DFT results

crystal; space group; case; method; remark; result
Al3Sc (scandium trialuminide); Pm-3m; Sc-rich by 0.2 at.%; PBEsol + transition-state theory with r²SCAN vibrations; "the same calculation in r2SCAN missed its lab check on diffusion in compounds; a lower path may exist"; "local Arrhenius slope −kB ∂ln D/∂(1/T) at 300 °C for net-transport, non-tracer D of whole formula units 1.90 eV; log10[Df.u. (cm² s⁻¹)] for net mass transport of complete formula units, not tracer diffusion, at 100 °C -29.5; log10[Df.u. (cm² s⁻¹)] for net mass transport of complete formula units, not tracer diffusion, at 300 °C -20.5; log10[Df.u. (cm² s⁻¹)] for net mass transport of complete formula units, not tracer diffusion, at 400 °C -18.1"
zinc-blende GaAs; F-43m; vacancy of As, charge -1, atom: Ga with 4 As at 2.44 to 2.47 Å, 4.8 Å from the defect; DFT (r2SCAN); the vacancy's electrons may be shared out unevenly; "ground-state partial charge on gallium from Bader analysis 0.65 e; defect-induced change in the Bader charge on gallium -0.02 e"
hydroxylated m-ZrO2(-111) with 4.5 bridging OH/nm²; -; "tricarbonyl(trimethylenemethane)ruthenium adsorbed on a full inhibitor layer of butanal (bound by butanal + H* → C4H9O*; 3.0 per nm²), A = 1.33 nm² per cell"; transition-state theory on ωB97M-V//r²SCAN+rVV10; "not checked against measurements; with estimated vibrations"; "activation energy for molecular desorption from the Arrhenius equation at 250 °C 0.56 eV; log10 k_des (k_des in s⁻¹) for desorption of the intact molecule at 150 °C 10.9; log10 k_des (k_des in s⁻¹) for desorption of the intact molecule at 250 °C 12.2; log10 k_des (k_des in s⁻¹) for desorption of the intact molecule at 350 °C 13.0"
otherwise H-covered Al0.25Ga0.75N(0001); -; "reaction NH3(g) + CH3* → NH2* + CH4(g) (exchange with a surface group; the molecule's H atom bonds to the surface group's C atom, and the rest of the molecule stays on the surface) at a surface Ga atom, H on three top atoms in four, a neighbouring Ga bears H, 1.04 nm² cell"; HSE06-D3(BJ)//r²SCAN+rVV10; "not checked against measurements; includes a rearrangement after desorption; one random arrangement of the alloy"; E_des (product) -0.06 eV
clean Mo(110) vs. amorphous Ta2O5 with 4.7 OH/nm²; -; "initial uptake of MoCl5 after the inhibitor pyridine (100 Pa; a full layer wherever it stays), precursor pressure at the surface 10 Pa"; transition-state theory on rev-vdW-DF2//r²SCAN+rVV10 (no better than guessing on published processes); "this method missed its lab check on sticking probabilities; first steps on ideal surfaces, not a film's selectivity; one patch of a glass that a learned potential made; the slab has a lower form; this approach missed its lab check on selectivity; uptake on Mo(110) may be too high; uptake on Ta2O5 may be too high"; log10 of the Mo(110)/Ta2O5 uptake rate ratio at 250 °C 0.0
amorphous SiO2 containing one OH for every six silicon atoms (simulated as Si36O75H6); -; reaction Si-OH + H2O → Si-OH + H2O of one molecule with one Si-OH bond, 3-bond average, typical sites; r²SCAN+rVV10; "barely checked against measurements; the glass is a bond-switching model; probably about 0.2 eV too low, to judge by coupled cluster on molecules"; TS energy (relative to the isolated molecule and bare glass) 0.88 eV
amorphous HfO2 film surface with an areal OH density of 6.7/nm²; -; reaction aniline → aniline* (which only swaps a proton with the surface), A = 1.19 nm² per cell; ωB97M-V//r²SCAN+rVV10; "not checked against measurements; one patch of a glass that a learned potential made; other bonds change too; the step only swaps a proton, and leaves the molecule whole"; ΔEr for forming the adsorbed products from the non-interacting reactants -1.47 eV
Ir (iridium); Fm-3m; vacancy-assisted molybdenum migration, on the Ir sublattice, in a pair with one Ir vacancy; optB86b-vdW on r²SCAN geometries; "the same calculation in r2SCAN missed its lab check on differences between solutes; a lower, disordered structure isn't counted"; "Q with thermal equilibrium vacancies 4.66 eV; diffusion activation energy at constant vacancy concentration 2.90 eV"
C2H6 adsorbed on bare α-quartz SiO2(0001), closed by siloxane bridges; -; coverage 0.70 per nm², intact; r²SCAN+rVV10; -; "E_def(surface) 0.00 eV; distortion energy of the adsorbate, E_dist,ads 0.00 eV; interaction energy of the deformed adsorbate and surface -0.18 eV; nonlocal vdW term of the adsorption energy -0.13 eV"
gaseous IrF5; -; -; ωB97M-V//ωB97X-D3(BJ); "the singlet is spin-contaminated, so the true gap may be twice this; a ground state's spin is unsure; strong spin-orbit coupling is left out"; E(singlet) − E(triplet) 28.3 kJ mol⁻¹
diffusion of the Ti self-interstitial along the (101) twin boundary in C54 TiSi2; -; cell setting with a < b < c; DFT (r2SCAN); not checked against measurements; energy of the defect at the boundary minus that of the same defect in bulk TiSi2 0.03 eV
RhCp(CO)2 adsorbed on Rh(111); -; -; rev-vdW-DF2; this method missed its lab check; "adsorption energy (negative values indicate binding) -3.17 eV; energy of formation from Rh(s), CH4(g), H2O(g) and H2(g) 6.98 eV"